At the PBEsol ΔSCF on r²SCAN+rVV10 geometries level, an O atom (in CO; bonded to C) of reacted W(CO)6 (split into C5O5W (on Al and Ni) and CO (on Ni)) on clean (110)-oriented NiAl surface (θ = 1.08 nm⁻²) (remark: its lab check passed, but had no case like this; other products may be lower) shows an O 1s core-electron binding energy (CEBE) from E_F on a scale anchored to one measured line of 532.37 eV.

According to r²SCAN, an H atom (neighbours Zn at 1.85 Å (which has 4 O), Zn at 1.98 Å (4 O), In at 2.35 Å (5 O); nearest O at 2.22 and 2.36 Å) with the most spin in its sphere at interstitial H (charge 0; as H on metal; nearest metals Zn at 1.8 Å, Zn at 2.0 Å, In at 2.3 Å, In at 3.0 Å and Zn at 3.1 Å) in a-InZnO (In:Zn = 1:3) (remark: a learned potential made the glass; the structure isn't a minimum in HSE06; this form is never the stable one in HSE06) has an integrated s spin density within the atom's PAW sphere of 0.220 electrons.

At the r²SCAN level, a pair made of a substitutional fluorine impurity at the oxygen site and an oxygen vacancy (F_O–V_O) in HfZrO4 (space group Pc) (polar o-phase, Hf/Zr on alternating (001) planes, q = -3, at sites O (2 Hf at 2.04–2.13 Å, 1 Zr at 2.17 Å) and O (2 Zr at 2.04–2.16 Å, 1 Hf at 2.13 Å)) (remark: such values missed their lab check) shows an initial-state O 1s core-level binding energy shift relative to the pristine crystal for an atom 2.1 Å from the defect center of 0.07 eV, an initial-state O 1s core-level binding energy shift relative to the pristine crystal for an atom 2.3 Å from the defect center of -0.75 eV, an initial-state O 1s core-level binding energy shift relative to the pristine crystal for an atom 3.2 Å from the defect center of -0.41 eV, an initial-state O 1s core-level binding energy shift relative to the pristine crystal for an atom 3.3 Å from the defect center of -0.78 eV, an initial-state O 1s core-level binding energy shift relative to the pristine crystal for an atom 3.4 Å from the defect center of -0.68 eV and an O 1s binding-energy shift from the defect-free crystal in the initial-state approximation (average of 2 atoms 3.5 Å from the defect center) of -0.32 eV.

At the r²SCAN+rVV10 level, an O atom (in C6H15HfO3; bonded to H and Hf; accepting an H bond from O) of the adsorbed product of the step O-Hf(OiPr)3* + H2O → O-Hf(OH)(OiPr)2* + iPrOH (earlier: Hf(OiPr)4 monomer binds at O-H and loses OiPr as iPrOH) on α-cristobalite SiO2(101) slab with single (Q3) silanols at a coverage of 4.9 nm⁻² (θ = 0.61 nm⁻²) (remark: the product may have lower forms) shows a d_O-H of 0.96 Å, a d_O-Hf of 2.03 Å, a H···A hydrogen-bond length (accepted from O) of 1.82 Å and a height h above the top non-H atom of the adsorbate-free slab of 1.5 Å.

At the transition-state theory on rev-vdW-DF2//r²SCAN+rVV10 level, the reaction OH* + aniline → NHPh* + H2O on non-crystalline InGaZnO4 with 6.9 surface OH groups per square nanometer (1.16 nm² supercell, gas pressure 10 Pa) (remark: this method missed its lab check on sticking probabilities; one patch of a glass that a learned potential made; other bonds change too; the slab has a lower form) shows a log10 of the site-normalized net reaction rate in s⁻¹ at 150 °C, with competing channels neglected of -1.3, a log10 of the site-normalized net reaction rate in s⁻¹ at 250 °C, with competing channels neglected of -0.5, a log10 of the site-normalized net reaction rate in s⁻¹ at 350 °C, with competing channels neglected of 0.0 and a log10 of the site-normalized net reaction rate in s⁻¹ at 450 °C, with competing channels neglected of 0.3.

At the DD-PBE0 on HSE06 geometries level, a substitutional manganese impurity at the indium site (Mn_In) in c-In2O3 (charge 0, spin 2, on the In site with 6 O at a mean 2.19 Å, about C2 symmetry, nucleus: In with 6 O at 2.16 to 2.24 Å, 3.75 Å from the atom with the most spin, mean of 2 alike) shows an indium-115 quadrupole coupling constant eQV_zz/h of 158 MHz and a Voronoi spin population of the atom of 0.002 electrons.

At the a collision-limit estimate on ωB97M-V//PBE0-D3(BJ) level, the gas-phase reaction Ga(NMe2)2 → Ga(NMe2) + NMe2 (remark: not checked against measurements) shows an upper bound on log10(k∞/s⁻¹) at 200 °C of 8.1, an upper bound on log10(k∞/s⁻¹) at 300 °C of 9.9 and an upper bound on log10(k∞/s⁻¹) at 400 °C of 11.2.

According to HSE, an O vacancy near the interface of monoclinic HfO2(001) on amorphous SiO2 (0.5 Å into the monoclinic HfO2 from interface 2) (remark: one site in one model; one charge is only metastable; this method missed its lab check) has a -1/-2 transition energy with respect to the valence-band top of monoclinic HfO2 of 5.74 eV.

At the PBEsol + Boltzmann transport with a constant mean free path level, YMgGa (space group P-62m) (r²SCAN geometry) (remark: not checked against measurements) shows a three-axis average of the transverse orbital MR at a field-mean free path product of 100 T nm of 2.9 %, a three-axis average of the transverse orbital MR at a field-mean free path product of 1000 T nm of 120 %, a longitudinal orbital MR (three-axis average, field × mean free path = 100 T nm) of 0.79 % and a longitudinal orbital MR (three-axis average, field × mean free path = 1000 T nm) of 13 %.

At the PBEsol + Kubo-Greenwood level, randomly distributed H interstitials in Ir (space group Fm-3m) (c = 12.0/100 per lattice site, no phonons, direction-averaged) (remark: not checked against measurements; spin-orbit coupling, which is left out, would probably raise it) shows a residual electrical resistivity of 2.7 μΩ-cm and a specific residual resistivity of the defects ρ_0/c of 0.22 μΩ cm per % of sites.

According to harmonic transition-state theory on RPBE//rev-vdW-DF2, the reaction CH2C(CH2)N* → CH2CN* + CH2* on Si-terminated CoSi2(111) has a log10 k_fwd (s⁻¹) at 200 °C of -4.4, a log10 k_fwd (s⁻¹) at 300 °C of -1.2, a log10 k_fwd (s⁻¹) at 400 °C of 1.0 and a log₁₀(k_−1/s⁻¹), reverse step, per site with θ = 1 for each reacting adsorbate, T = 300 °C of 3.9.

According to r²SCAN+rVV10, RuCp2 adsorbed on Si(111), with one Cl on each top Si atom (non-dissociative adsorption, θ = 0.87 nm⁻²) (remark: the gap nearly closes, so it's sensitive to the cell and method) has a Bader charge on the adsorbate (net, positive for electron loss) of 0.03 e and an adsorption-induced vacuum level shift of -0.11 eV.

At the ωB97M-V/C-PCM//B3LYP-D4 level, the aqueous oxidation of the Ge-Ge bond of GeH2(GeH3)-GeH3 (a cluster model of germanium) by H2O2 with HCl (one-step oxidation mechanism, with 3 additional explicit waters, etchant as a preformed complex at 1 M) (remark: this method missed its lab check; the change with temperature is unreliable; probably too high, as this functional overestimates saddles with a long O-O bond; ωB97M-V's barriers for Ge and SiGe are far above those from measured etch rates) shows a log10 of the Eyring rate constant per bond (s⁻¹) at 80 °C and 1 M preassociated etchant of -12.4.

At the ωB97M-V//ωB97X-D3(BJ) level, the breakup of the free negative ion TaO(NH2)2⁻ into Ta(NH2)2⁻ and O fragments (remark: not checked against measurements) shows a reaction energy for dissociation at 0 K of 8.64 eV.

According to binary-encounter-Bethe (BEB) theory on Hartree-Fock orbitals with an ωB97M-V threshold, gaseous CF3COMe (name: 1,1,1-trifluoroacetone) (remark: not checked against measurements) has a total electron ionization cross section at 100 eV of 9.29 Å², a total electron ionization cross section at 200 eV of 8.36 Å², a total electron ionization cross section at 500 eV of 5.43 Å² and a total electron ionization cross section at 1000 eV of 3.43 Å².

According to r²SCAN, cleavage fracture on a (111) plane decorated with W_Cu substitutional defects in Cu (space group Fm-3m) (1 W per 4 primitive in-plane unit cells (planar density 4.52 × 10¹⁴ cm⁻²), electrically neutral cell, fracture plane between layers initially 2.06 Å apart) has a largest local moment μ_max for a cleavage gap opened by 2.2 Å without relaxation of 1.30 μ_B and a largest local moment μ_max in the unrelaxed, widely separated halves of 1.32 μ_B.

At the ωB97M-V/SMD//B3LYP-D4 level, the second intermediate in the aqueous cleavage of the Si-O bond of Si(OH)2F-OSi(OH)3 (a cluster model of SiO2) by H2O2 (keeping its O-O bond) (3 further explicit waters, etchant at 1 mol/L, associative path; at this point: adduct) shows a Wiberg index of the scissile Si–O bond to the leaving group of 0.41, a net atomic charge of the silicon centre from intrinsic atomic orbitals of 1.92 e and a net atomic charge of the leaving O from IAO population analysis of -0.86 e.

According to r²SCAN-D4//ωB97X-D3(BJ), gaseous MoCl2(CO)⁺ (quartet, cation of: carbonyldichloromolybdenum) (remark: the doublet is spin-contaminated, so the true gap may differ much) has an E_el(doublet) − E_el(quartet) of 0.26 eV.

At the PBE0-D3(BJ) level, the gas-phase reaction Rh(EtCp)(chd) → Rh(cyclo[CH2CHCHCHCHCH])(EtCp) + H (chd: 1,3-cyclohexadiene) (remark: not checked against measurements) shows a ΔH_rxn at 298 K of 334.1 kJ mol⁻¹ and a Δ_rS(298 K, 1 bar) of 127 J/(mol K).

At the HSE06 ΔSCF on r²SCAN geometries level, an O atom (neighbours Zn at 1.93 Å (which has 4 O), Zn at 2.02 Å (4 O), In at 2.06 Å (5 O)) in amorphous In-Ga-Zn oxide (In:Ga:Zn = 4:2:3) (defect-free, quenched sample 1) (remark: not checked against measurements; a learned potential made the glass) shows an E_B(O 1s) − ⟨E_B(O 1s, defect-free film)⟩ of -0.67 eV.

According to ωB97M-V/SMD//B3LYP-D4, the aqueous cleavage of the Si-Si bond of Si(SiH3)F2-SiH3 (a cluster model of silicon) by HCl (3 further explicit waters, etchant at 1 mol/L, its parts already together, associative path) (remark: this method missed its lab check; the change with temperature is unreliable) has an activation free energy at 80 °C (largest rise from the reactants or any earlier minimum) of 121.4 kJ mol⁻¹ and a log10 of the Eyring rate constant per bond (s⁻¹) at 80 °C and 1 M preassociated etchant of -5.1.

At the ωB97M-V//ωB97X-D3(BJ) level, the dissociation of gaseous CHFCl2⁺ into CHCl2 and F⁺ (remark: not checked against measurements) shows a reaction energy for dissociation at 0 K of 10.82 eV.

According to HSE, polar orthorhombic ZrO2 doped with 6.25% Ge (cation-site basis), dopant-ordered by filling adjacent cation planes perpendicular to the Pca2_1 c axis in turn (cell and ions relaxed to zero stress, Zr30Ge2O64 cell, single-domain state, 1 along the long axis, 3 along P measured from the fluorite phase) (remark: not checked against measurements) has a piezoelectric tensor component e33 of -1.48 C/m2, a piezoelectric tensor component e31 of -2.25 C/m2, a piezoelectric tensor component e32 of -2.22 C/m2, a piezoelectric tensor component e15 of -0.62 C/m2 and a piezoelectric tensor component e24 of 0.77 C/m2.

At the harmonic transition-state theory on r²SCAN+rVV10//rev-vdW-DF2 level, RhCl(CO)* → RhCl* + CO* on Rh(111) precovered with 6.0 N atoms/nm² (cell cross-section 1.01 nm^2) (remark: the same calculation in rev-vdW-DF2 missed its lab check on clean surfaces' barriers; the layer has a lower arrangement that the search missed; the barrier may be too high, as the path starts above the reactants' lowest state; the layer rearranges into a higher form than its reference, and a lower one may exist; the slab's lower magnetic state isn't used) shows a log10 k_fwd (s⁻¹) at 200 °C of 5.5, a log10 k_fwd (s⁻¹) at 300 °C of 6.6, a log10 k_fwd (s⁻¹) at 400 °C of 7.5 and a log₁₀(k_−1/s⁻¹), reverse step, per site with θ = 1 for each reacting adsorbate, T = 300 °C of 5.6.

According to optB88-vdW//rev-vdW-DF2, the reaction Al(CH3)3(g) + RuO4(g) → RuAl(s) + 3/2 C2H6(g) + 2 O2(g) (remark: this method missed its lab check, putting depositions too far uphill) has a ΔE_el for the reaction of 1.40 eV, a Gibbs reaction energy at 200 °C, all gases at 1 bar each of 0.80 eV, a Gibbs reaction energy at 300 °C, all gases at 1 bar each of 0.65 eV and a Gibbs reaction energy at 400 °C, all gases at 1 bar each of 0.52 eV.

According to r²SCAN+rVV10, a free-standing (110) film of 6 cation layers cut from tetragonal (P42/nmc) HfO2 (indexed on a 3.6 × 3.6 × 5.2 Å cell, with 1 H2O taken up on each face per 26 Å² cell) (remark: not checked against measurements; it may have no barrier to the lower form; sensitive to the arrangement of H; only metastable) has a cation interlayer relaxation Δd_1,2 vs. bulk (counted from the higher-E_vac surface) of 2.3 %, a cation interlayer relaxation Δd_2,3 vs. bulk (counted from the higher-E_vac surface) of -0.1 %, a cation interlayer relaxation Δd_3,4 vs. bulk (counted from the higher-E_vac surface) of 0.5 %, a cation interlayer relaxation Δd_4,5 vs. bulk (counted from the higher-E_vac surface) of -0.1 % and a cation interlayer relaxation Δd_5,6 vs. bulk (counted from the higher-E_vac surface) of 1.5 %.

At the ωB97M-V//ωB97X-D3(BJ) level, the dipolar dissociation (DD) channel e⁻ + IrOCl2 → Cl⁻ + [IrOCl]⁺ + e⁻ (gas phase) (remark: not checked against measurements) shows a thermochemical threshold at 0 K of 9.47 eV.

According to PBE0-D3(BJ)//ωB97X-D3(BJ), the gas-phase dissociative electron attachment e⁻ + GeCl(OEt) → GeCl⁻ + OEt (remark: not checked against measurements; a structure keeps a stray imaginary mode) has a thermochemical threshold at 0 K of 2.41 eV.

According to RPBE ΔSCF on r²SCAN+rVV10 geometries, a Si atom (bonded to 4 Mo of the surface) of reacted SiCl2 (split into Si (on Mo) and 2 × Cl (on Mo)) on pristine Mo(110) (θ = 0.89 nm⁻²) (remark: its lab check passed, but had no case like this; other products may be lower) has a Si 2p3/2 core-electron binding energy (CEBE) from E_F on a scale anchored to one measured line of 98.22 eV.

At the CCSD(T)//ωB97X-D3(BJ) level, the gas-phase dissociative electron attachment e⁻ + TaO(NH2)2 → Ta(NH2)2 + O⁻ (remark: not checked against measurements) shows a thermochemical threshold at 0 K of 6.86 eV.

According to r²SCAN on PBEsol geometries, randomly distributed Mo vacancies in Mo3Si (space group Pm-3n) (Mo-site fraction 4%, overall site fraction 3.1/100) has an approximate percentage of the projected density of states at E_F on Si atoms of 2 % and an approximate percentage of the projected density of states at E_F on Mo atoms of 98 %.

According to r²SCAN-D4/SMD//B3LYP-D4, the aqueous cleavage of the P-O bond of [PH(O)2-OCH2CH3]⁻ by OH⁻ (3 added explicit waters, c(etchant) = 1 mol/L, along the associative path) (remark: this method missed its lab check; in ωB97M-V/SMD it lies below a neighboring minimum, so is no barrier from that side; continuum solvation is poor at so high a charge) has a ΔG_TS1 relative to the sum of the isolated reactants (P–O bond making, T = 25 °C) of 111.6 kJ mol⁻¹ and a free-energy change from the separated reactants to the second transition state (P–O bond scission accompanied by hydrogen transfer) at 25 °C of 110.4 kJ mol⁻¹.